At the SevenNet-l3i5 (machine-learned potential) level, Nb incorporated on the Sc sublattice in monoclinic ScZr4In (space group C2/m, #12) (1 in 6) shows a substitution energy of 0.67 eV. At the DFT (r2SCAN) level, Li incorporated on the Ga sublattice (site 2 of 3) in rhombohedral Ga7Te10 (space group R32, #155) (1 in 14) shows a computed widest gap near the Fermi level of 1.208 eV and a computed gap between filled and empty levels of 1.208 eV. According to DFT-PBEsol, a neutral Al-on-Mg antisite (8-fold site) in Mg4Sc5Al (space group P4/mmm) (40-atom cell) has a density of states within about 0.4 eV of the Fermi level of 0.938 states/eV per atom. At the r2SCAN+D3(BJ)-ATM level, a neutral missing Pd atom (site 1 of 5) in tetragonal TiPd14Sn (space group P4/mmm, #123) (32-atom cell, from the pure elements) shows a formation energy of 1.60 eV. According to hybrid DFT (HSE06), O incorporated on the S sublattice in a sheet of BiSF (8.33% O) (remark: doubtful) has an ionization energy of 7.62 eV. According to rSCAN, a (101)-oriented tetragonal ZrAu surface (space group P4/mmm, #123) (9.8 Å film) (remark: doubtful: it includes the strain energy of another functional's geometry) has a surface energy of 1.48 J/m². At the DFT (r2SCAN) level, the (001) surface of NpS2 (space group P4/nmm) (14.9 Å film) shows a work function of 4.92 eV. At the DFT (r2SCAN) level, a (100)-oriented tetragonal Zr2TiGa2 surface (space group P4/mbm, #127) (7.0 Å film) shows a surface energy of 2.16 J/m². At the DFT (r2SCAN) level, Fe incorporated on the Ga sublattice (site 1 of 3) in orthorhombic InGa2As3 (space group Pmm2, #25) (1 in 8) (remark: doubtful: the moment doesn't fit the electron count, so bands are partly filled on this k-mesh) shows a net spin moment of the cell of 4.889 μB and a largest spin moment on one atom of 3.606 μB. At the DFT (r2SCAN) level, a neutral missing Rb atom in orthorhombic FrRbSb3 (space group Fmmm, #69) (30-atom cell) shows a mean outward shift of the defect site's first shell of neighbours of 0.036 Å and a largest shift of a host atom of 0.118 Å. According to DFT (LDA), Pd5Ag (space group P4/mmm) has a computed band gap of 0.00 eV. At the r2SCAN+rVV10 level, monoclinic Mo4Cr2S4AsSe7 (space group Pm, #6) (close pair) shows a shortest distance between the two As atoms of 3.299 Å. At the v2-sregTM level, HfS2Cl2 (space group C2/m) shows an onset of strong absorption (10 per μm) of 3.506 eV, a reflectance at 589 nm of 18.73 %, a refractive index at 589 nm of 2.526, an extinction coefficient at 589 nm of 0.020, a refractive index at 193 nm of 2.024 and an extinction coefficient at 193 nm of 1.287. At the DFT-PBEsol level, a neutral missing Ge atom (site 1 of 3) in orthorhombic ordered Sn0.375Ge0.625 (space group Pmm2, #25) (32-atom cell) shows a density of states within about 0.4 eV of the Fermi level of 0.270 states/eV per atom. According to DFT (r2SCAN), a (001)-oriented tetragonal Rh8Sn surface (space group I4/mmm, #139) (7.7 Å film) has a work function of 5.01 eV. According to DFT (r2SCAN), a (001)-oriented orthorhombic Zr2InN surface (space group Cmcm, #63) (4.6 Å film) has a mean distance to the nearest neighbour of 2.422 Å, a distance between the film's outermost nuclei of 2.709 Å and a shortest distance between two atoms of 2.212 Å.